DFT results

Task: estimate the DFT-HSE06 result for Ce2N2Cl5 [Cmmm] (at 1 GPa) (remark: doubtful).
Answer: DOS near E<sub>F</sub> (about ±0.2 eV) 0.696 states/eV per atom

Q: What does r²SCAN+D3(BJ)-ATM give for ZrTi5Ga2O2 [Amm2]?
A: The DOS near E<sub>F</sub> (about ±0.2 eV) is 0.597 states/eV per atom.

Task: estimate the DFT (LDA) result for orthorhombic intermetallic HfTa<sub>4</sub>Mo [Amm2].
Answer: DOS near E<sub>F</sub> (about ±0.2 eV) 1.334 states/eV per atom

Q: What does LDA+U+SOC give for Ba2FePbO6 [Fm-3m] (at 12 GPa) (remark: not the ground state)?
A: The DOS near E<sub>F</sub> (about ±0.2 eV) is 0.117 states/eV per atom, the largest single-site spin moment (m<sub>max</sub>) is 3.561 μB and the max. abs. orbital moment on a single atom is 0.014 μB.

Task: estimate the HSE03 result for orthorhombic Ni<sub>3</sub>Al (trinickel aluminide) [Cmmm].
Answer: DOS near E<sub>F</sub> (about ±0.2 eV) 0.484 states/eV per atom

Task: estimate the DFT-PBEsol result for tetragonal intermetallic YCu<sub>2</sub>AlIn [I4mm] (external pressure of 5 GPa).
Answer: DOS near E<sub>F</sub> (about ±0.2 eV) 0.524 states/eV per atom

Q: What does PBEsol+SOC give for NiAs-type scandium monotelluride [P6<sub>3</sub>/mmc] (under uniaxial strain of -2.4% in the [11-20] direction)?
A: The DOS near E<sub>F</sub> (about ±0.2 eV) is 0.845 states/eV per atom and the mean Fermi speed is 2.955 10⁵ m/s.

Q: What does DFT-PBEsol give for orthorhombic intermetallic VPd<sub>2</sub> [Immm] (+2% biaxial strain parallel to (010), zero out-of-plane strain)?
A: The DOS near E<sub>F</sub> (about ±0.2 eV) is 0.876 states/eV per atom, the mean Fermi speed is 3.779 10⁵ m/s, the total energy per atom referenced to zero strain is 15.08 meV/atom and the average in-plane stress (tensile positive) is 8.173 GPa.

Task: estimate the DFT-r2SCAN result for hexagonal Ti<sub>2</sub>PSn [P6<sub>3</sub>/mmc].
Answer: DOS near E<sub>F</sub> (about ±0.2 eV) 0.811 states/eV per atom

Task: estimate the DFT-r2SCAN result for tetragonal chromium nickel phosphide (CrNi<sub>5</sub>P) [P4/mmm].
Answer: DOS near E<sub>F</sub> (about ±0.2 eV) 0.775 states/eV per atom, spin polarization around the Fermi energy 81.65 % and largest single-site spin moment (m<sub>max</sub>) 2.646 μB

Task: estimate the DFT (LDA) result for trigonal VZrS<sub>2</sub>Se<sub>2</sub> [P-3m1] (external pressure of 2 GPa) (remark: doubtful: the average over energy may be far from the value at the Fermi level itself, and can even change the other way).
Answer: DOS near E<sub>F</sub> (about ±0.2 eV) 0.433 states/eV per atom and spin polarization around the Fermi energy 12.55 %

Q: What does DFT-r2SCAN give for Co2Cu7 [P-31m]?
A: The DOS near E<sub>F</sub> (about ±0.2 eV) is 0.431 states/eV per atom, the spin polarization around the Fermi energy is -30.56 %, the isotropic shear modulus μ (Hill approximation) is 61.14 GPa, the isotropic Young's modulus in the Voigt–Reuss–Hill (VRH) scheme is 163.9 GPa, the single-crystal elastic constant C11 is 288.9 GPa and the single-crystal elastic constant C12 is 134.0 GPa.

Q: What does PBEsol+SOC give for cubic USb (uranium antimonide) [Fm-3m]?
A: The DOS near E<sub>F</sub> (about ±0.2 eV) is 3.256 states/eV per atom, the largest single-site spin moment (m<sub>max</sub>) is 1.941 μB and the max. abs. orbital moment on a single atom is 3.126 μB.
Experimentally, USb (Fm-3m) has an ordered moment of 2.82 μB (NaCl type, for U, extrapolated to 0 K, neutron diffraction).

Task: estimate the MS-B86bl result for trigonal cobalt aluminum silicide (Co<sub>2</sub>AlSi<sub>2</sub>) [P-3m1].
Answer: DOS near E<sub>F</sub> (about ±0.2 eV) 0.290 states/eV per atom

Q: What does DFT-r2SCAN give for a sheet of WNI?
A: The DOS near E<sub>F</sub> (about ±0.2 eV) is 0.487 states/eV per atom.

Task: estimate the DFT-PBEsol result for tetragonal ordered InAs<sub>0.5</sub>Sb<sub>0.5</sub> [P4/nmm] (P4/nmm starting geometry) (remark: doubtful).
Answer: DOS near E<sub>F</sub> (about ±0.2 eV) 0.359 states/eV per atom